{"formula": "BaO₆PdSb", "sg": "P312, No. 149", "xc": "DFT-PBEsol", "energy of formation [eV/atom]": -1.41}
{"formula": "BaSrSn2F12", "sg": "R-3m", "xc": "WC", "mean electron mass [m_e]": 0.60}
{"formula": "C₃Hf₂Nb", "sg": "P-3m1, No. 164", "xc": "SevenNet-l3i5 (machine-learned potential)", "elastic constant C44 [GPa]": 185.6, "Poisson's ratio (Hill average)": 0.231, "longitudinal speed of sound in a polycrystal [km/s]": 6.630, "transverse speed of sound in a polycrystal [km/s]": 3.920, "elastic Debye temperature [K]": 562.4}
{"formula": "(100)-oriented Cs₃O₄Pt surface", "sg": "I4/mmm, No. 139", "case": "10.1 Å thin film", "xc": "SOGGA", "remark": "doubtful: it includes the strain energy of another functional's geometry", "surface energy [J/m2]": 0.42}
{"formula": "Cu2O", "sg": "Pn-3m", "case": "Bi substituting for Cu, 1 in 16", "xc": "optB86b-vdW+U", "remark": "doubtful: the moment doesn't fit the electron count, so bands are partly filled on this k-mesh", "net spin moment of the cell [μB]": 1.834, "largest spin moment on one atom [μB]": 0.534}
{"formula": "La₃N₂S", "sg": "P-3m1, No. 164", "case": "neutral V_S defect, relative to the pure elements, supercell of 24 atoms", "xc": "DFT (LDA)", "remark": "doubtful: it includes the strain energy of another functional's geometry", "defect formation energy [eV]": 4.91}
{"formula": "Fe₄ScSi₂", "sg": "P4₂/mnm, No. 136", "xc": "DFT (r2SCAN)", "density of states within about 0.4 eV of the Fermi level [states/eV per atom]": 0.743, "spin polarisation near the Fermi level [%]": -15.41, "largest spin moment on one atom [μB]": 1.923}
{"formula": "InNb₁₂Pd₃", "sg": "Pmmm, No. 47", "case": "neutral V_Nb defect (site 5 of 5), simulation box of 32 atoms", "xc": "DFT (r2SCAN)", "density of states within about 0.4 eV of the Fermi level [states/eV per atom]": 0.977}
{"formula": "Ag₄Ba₂GaZn₃", "sg": "C222, No. 21", "case": "Li_Ag defect (site 1 of 3), substitution level 1/12", "xc": "DFT (r2SCAN)", "substitution energy [eV]": 0.17}
{"formula": "S₆Sn₃Te₂Ti", "sg": "P3m1, No. 156", "case": "P_S defect (site 3 of 6), substitution level 1/24", "xc": "OFR2", "density of states within about 0.4 eV of the Fermi level [states/eV per atom]": 0.232}
{"formula": "Pt₄W", "sg": "C2/m, No. 12", "xc": "DFT-PBEsol", "density of states within about 0.4 eV of the Fermi level [states/eV per atom]": 0.829}
{"formula": "NiSiW", "case": "slab cut parallel to the (001) plane, approximately 10 Å thick, indexed in the ordered unit cell, with Mo on the outermost W sites", "xc": "hybrid DFT (HSE06)", "calculated band gap [eV]": 0.00}
{"formula": "MgTa3B8", "sg": "P6/mmm", "case": "neutral B vacancy (site 2 of 2), 48-atom cell, from the pure elements", "xc": "hybrid DFT (HSE06)", "remark": "doubtful: it includes the strain energy of another functional's geometry", "defect formation energy [eV]": 0.00}
{"formula": "YC₃O₆H₃", "sg": "R3m, No. 160", "case": "neutral V_C defect, relative to the pure elements, supercell of 26 atoms", "xc": "DFT (r2SCAN)", "defect formation energy [eV]": 4.77}
{"formula": "ordered Ba₀.₇₅Sr₀.₂₅O", "sg": "Amm2, No. 38", "xc": "optPBE-vdW", "mean electron mass [m_e]": 0.44}
{"formula": "(110)-oriented Cd₂O₄Sn surface", "sg": "C2/m, No. 12", "case": "12.5 Å thin film", "xc": "MACE-MPA-0 (machine-learned potential)", "remark": "doubtful: the cells may differ in a second way, such as a distortion that only some of them made, so their differences needn't come from the stated change", "surface energy [J/m2]": 0.42}
{"formula": "CoNi₂Pt₃", "sg": "Cmmm, No. 65", "xc": "PET-OMat-S (machine-learned potential)", "lowest optical phonon at the zone centre (negative if imaginary) [cm⁻¹]": 76.96}
{"formula": "BaCr₂O₈Tl₂", "sg": "R-3m, No. 166", "xc": "OFR2", "calculated widest gap near the Fermi level [eV]": 2.605, "calculated gap between filled and empty levels [eV]": 2.605}
{"formula": "Pb2CGe", "sg": "R3m", "case": "(11-20) surface, 8.1 Å film", "xc": "DFT (r2SCAN)", "remark": "doubtful: it includes the strain energy of another functional's geometry", "surface energy [J/m2]": -0.13}
{"formula": "ordered W₀.₅Mo₀.₅Pt₂", "case": "slab cut parallel to the (110) plane, ~8 Å thick", "xc": "DFT-PBEsol", "calculated band gap [eV]": 0.00}
{"formula": "FeMnS₃", "sg": "P2₁/m, No. 11", "xc": "MACE-MPA-0 (machine-learned potential)", "remark": "without LO-TO splitting", "top optical phonon [cm-1]": 309}
{"formula": "(101)-oriented scheelite-type LuO₄V surface", "sg": "I4₁/a, No. 88", "case": "9.0 Å thin film", "xc": "PET-MAD-S 1.6 (machine-learned potential)", "surface energy [J/m2]": 1.14}
{"formula": "β-PbO2", "sg": "P42/mnm", "case": "(100) surface, 7.5 Å film", "xc": "N12", "surface energy [J/m2]": 0.73}
{"formula": "AuNaO₂", "sg": "Cmcm, No. 63", "case": "neutral Oᵢ defect, relative to the pure elements, supercell of 48 atoms", "xc": "vdW-DF2", "remark": "doubtful: it includes the strain energy of another functional's geometry", "defect formation energy [eV]": 1.16}